Simulation summary

According to GGA-PBE, a (0001) film of LaAl3 (about 9 Å thick, with Au for the outermost Al) has a density of states N(E) averaged over approximately E_F ± 0.2 eV of 0.652 states/eV per atom.
At the GGA-PBE level, a nanosheet of SnSi3S4Se4 (remark: doubtful: the gap is so narrow that the bands may be inverted) shows a harmonic mean of the directional hole effective masses of 0.400 m_0.
According to SevenNet-l3i5 (machine-learned potential), Sc4Al3GaO12 in R3, #146 has a shear modulus (VRH average) of 90.29 GPa, an aggregate Young's modulus Y (VRH) of 234.3 GPa and a highest Γ-point phonon frequency of the simulation cell of 702.9 cm-1.
At the PBE+D3(BJ) level, a sheet of TiSeTe in P3m1 (5 layers) shows an energy of cleavage of 0.60 J/m2.
According to PET-OMat-S (machine-learned potential), Si4GeC3 in P-43m has a bulk modulus of 155 GPa.
At the PET-MAD-S 1.6 (machine-learned potential) level, the (11-20) surface of GaAlP2 in P3m1 (3.8 Å film) shows an E_surf of 0.72 J/m2.
At the LAK level, V4MoWO16 in C2, #5 shows an average volume per atom of 13.2 Å³/atom.
According to PBE+D3(BJ), the neutral V(S) defect (site 1 of 3) in Sn2S3Se in P3m1, #156 (24-atom cell, from the pure elements) has a ΔE_f of 1.82 eV.
According to GGA-PBEsol, a (110)-oriented Fe2PtNi surface in Pmmm, #47 (4.2 Å film) has a work function of 4.97 eV.
At the GGA-PBEsol level, the (001) surface of orthorhombic BaCl2 in Pnma (14.0 Å film) shows an E_surf of 0.28 J/m2.
At the GGA-PBEsol level, the (100) surface of TiNbCu2 in P2/m (9.6 Å film) shows a ⟨d_NN⟩ of 2.610 Å, a film thickness measured between the outermost atomic centers of 7.700 Å and a shortest interatomic distance of 2.564 Å.
According to MS2, the Ga(Si) defect (site 6 of 7) in GeSi7C8 in P3m1, #156 (4.76% Ga) (remark: doubtful) has a total spin magnetic moment of the cell of 0.311 μB and a largest atomic spin magnetic moment of 0.035 μB.
At the HSE06@PBE level, a nanosheet of AsN in Cmc21, #36 (3 layers) shows an EA of 3.15 eV.
According to GGA-PBEsol, HfZr3O8 in Amm2, #38 has an effective mass of electrons of 0.79 m_0.
According to r²SCAN, a (100)-oriented Au9HgSn2 surface in C2, #5 (13.1 Å film) has a work function of 4.67 eV.
At the GGA-PBE level, delta′-Ti2N in I41/amd shows a density of states N(E) averaged over approximately E_F ± 0.2 eV of 0.436 states/eV per atom.
According to rev-vdW-DF2, a nanosheet of ZnSnS2 in R3m, #160 (4 layers) has an energy of cleavage of 0.29 J/m2.
At the GGA-PBEsol level, CoNiSi4 in R-3m shows an average volume per atom of 12.7 Å³/atom.
At the GGA-PBEsol level, Cl substituting for O (site 2 of 3) in SnSi2O6 in C2 (1 in 24) shows an energy of substitution of 4.47 eV.
At the PBE+D3(BJ) level, a sheet of MgZnCl4 in C2/m (2 layers) shows an IP of 7.85 eV.
At the LAK level, C substituting for P in MoP in P63/mmc (25% C) shows a density of states N(E) averaged over approximately E_F ± 0.4 eV of 0.406 states/eV per atom.
At the r2SCAN+D3(BJ) level, a nanosheet of 4H-PbI2 in P63mc, #186 (2 layers) shows an energy of cleavage of 0.17 J/m2.
At the SevenNet-l3i5+D3(BJ) (machine-learned potential) level, the neutral V(N) defect (site 1 of 6) in In5AlN6 in P3m1, #156 (36-atom cell, from the pure elements) shows a ΔE_f of 1.84 eV.
According to r2SCAN+D3(BJ), AlInSe2 in P1, #1 has a highest Γ-point phonon frequency of the simulation cell of 351.5 cm-1.